Simulation summary

crystal & system & functional & remark & result \\
\hline
diamond-cubic Ge & substitutional Cu atom, at the measured lattice, charge -1, spin 1, about C3v symmetry, nucleus: Cu with 4 Ge at 2.31 to 2.35 Å, part of the defect and with the most spin & r2SCAN on HSE06 geometries & not checked against measurements; the ground state is unsure; probably depends on the cell's size; sensitive to the k-mesh; rough, as it's sensitive to the k-mesh & nuclear quadrupole coupling constant e²qQ/h of ⁶³Cu 28.2 MHz \\
amorphous SiO2 with free OH (rearranged, 1.4 HF adsorbed per nm²) & 1.45 nm² surface cell & r2SCAN+rVV10 & a rebuilt layer, which a real surface needn't reach; one patch of a glass that a learned potential made & mean net atomic charge (Bader) of added H with 1 O neighbours 0.62 e; mean H-O bond length for added H bonded to 1 O 0.964 Å \\